{"compound": "α-cristobalite SiO2(101) surface with 4.9 single silanol groups per nm²", "system": "band of the bend of OH bonded to Al and Si (one mode per cell) at the reacting site after the step O-SiMe3* + AlCl3 → O-AlCl2* + SiMe3Cl (earlier: SiMe3(NMe2) binds at O-H and loses NMe2 as HNMe2), lateral cell size 1.6 nm²", "method": "PBEsol", "remark": "not checked against measurements; the product may have lower forms", "per-cell infrared absorption intensity for light polarized normal to the surface [km/mol]": 69}